hexagonal RbTiPBr₂(11-20) surface [P-6m2] (8.4 Å thick layer) was studied in DFT (PBE), where its VBM depth below vacuum equals 4.15 eV. A freestanding sheet of rhombohedral PbCdTe₂ [R3m] (number of layers: 3) was studied in PBE+D3(BJ) (remark: doubtful), where its VBM depth below vacuum equals 4.83 eV. Within DFT (PBE), trigonal MgCd₂SeTe₂(11-20) surface [P3m1] (4.5 Å thick layer) is found to have a VBM depth below vacuum of 5.69 eV. orthorhombic Ta₂O₅(010) surface [Cmmm] (13.0 Å thick layer) was studied in vdW-DF, where its VBM depth below vacuum equals 5.57 eV. tetragonal Ga₃Al₂As₃Sb₂(100) surface [I-4m2] (8.4 Å thick layer) was studied in SCAN, where its VBM depth below vacuum equals 4.97 eV. A (110) film of GaSb (about 9 Å thick, with As for the outermost Sb) was studied in revPBE, where its VBM depth below vacuum equals 4.63 eV. diamond-cubic Ge(110) surface (film thickness: 4.1 Å, termination: H) was studied in DFT (PBE), where its VBM depth below vacuum equals 4.95 eV. Within DFT (PBEsol), the (11-20) surface of AlInN2 [R3m] (8.2 Å film) is found to have a VBM depth below vacuum of 5.19 eV. Within HSE06@PBE, hexagonal K₃P(0001) surface [P6₃/mmc] (15.2 Å thick layer) is found to have a VBM depth below vacuum of 2.55 eV. A sheet of In2TeSe [R3m] (2 layers) was studied in PW91 (remark: doubtful), where its VBM depth below vacuum equals 5.13 eV. A sheet of WSSe [Cm] (2 layers) was studied in PBE+D3(BJ) (remark: doubtful), where its VBM depth below vacuum equals 5.11 eV. monoclinic HfZrO₄(010) surface [Pc] (15.7 Å thick layer) was studied in DFT (PBEsol), where its VBM depth below vacuum equals 7.31 eV.